According to PBEsol, Mg5In (10-10) (R32) (t_film = 9.5 Å) has a workfunction of 3.59 eV.
At the PBEsol+DMFT level, a neutral Cu interstitial in Rb2CdNiF6 (Fm-3m) (30-atom cell) (remark: not the ground state) shows a largest screened d-shell local moment in the paramagnetic phase of 1.931 Bohr magnetons and an instantaneous d-shell moment (maximum over sites) of 1.949 Bohr magnetons.
At the vdW-DF-C09 level, a neutral F vacancy (site 2 of 3) in MoMnF5 (C2/c) (28-atom cell) shows a net μ_spin per cell of 7 Bohr magnetons and a largest atomic spin magnetic moment of 4.546 Bohr magnetons.
At the HSE06 level, AuGa2Se4 (P-42m) shows a DOS within ~0.4 eV of E_F of 0.390 states/eV per atom.
At the r2SCAN+SOC level, BaPdZn2 (001) (Cmcm) (t_film = 7.6 Å) shows a DOS within ~0.2 eV of E_F of 0.427 states/eV per atom.
At the PBEsol level, MgRh2Ni (I-4m2) (remark: without LO-TO splitting) shows a maximum zone-center phonon frequency (no LO-TO splitting) of 337 cm⁻¹.
According to HSE06, a substitutional vanadium impurity at the Zn site (site 2 of 2) in 4H-ZnS (1/16 substitution) (remark: doubtful) has a calculated widest DOS gap near the Fermi level E_F of 1.329 eV. In experiments on undoped ZnS (4H, P63mc), the band gap is 3.85 eV.
At the PBEsol level, a neutral Si-site vacancy (site 2 of 2) in SrLaRu2Si2 (P4mm) (relative to the pure elements, supercell of 24 atoms) shows a defect formation enthalpy ΔH_f of 3.73 eV.
According to r2SCAN+rVV10, a neutral Pt vacancy (site 3 of 4) in Pt4SSe4Te3 (Pm) (24-atom cell) has a DOS within ~0.4 eV of E_F of 0.306 states/eV per atom.
At the r²SCAN level, TaAu5 (P4/mmm) shows a DOS within ~0.4 eV of E_F of 0.417 states/eV per atom.
At the PET-OMAD-S (machine-learned potential) level, a substitutional Ag impurity at the vanadium site in D022 VAl3 (I4/mmm) (1/9 substitution) shows a ΔE_sub of 1.48 eV.
At the r2SCAN+rVV10 level, Pd5Ag3 (Cmmm) shows a DOS within ~0.4 eV of E_F of 0.777 states/eV per atom.
At the r²SCAN level, a substitutional Al impurity at the In site (site 2 of 2) in Ni6In2SnSb (P2) (1/6 substitution) shows a ΔE_sub of -0.34 eV.
At the r2SCAN+D4+SOC level, the (110) surface of Ag4CuAl3 (P2/m) (7.4 Å film) shows a DOS within ~0.2 eV of E_F of 0.326 states/eV per atom.
According to HSE06, a neutral Pt-site vacancy (site 2 of 3) in Ca2MgPt4Ge3 (C222) (relative to the pure elements, supercell of 30 atoms) (remark: doubtful: it includes the strain energy of another functional's geometry) has a defect formation enthalpy ΔH_f of 1.50 eV.
At the r2SCAN+rVV10 level, SnGeTe2 (R3m) shows an a of 4.187 Å, a c of 24.68 Å, a density ρ of 5.938 g/cc, an average nearest-neighbour interatomic distance of 2.888 Å and a mean interlayer distance of 8.225 Å.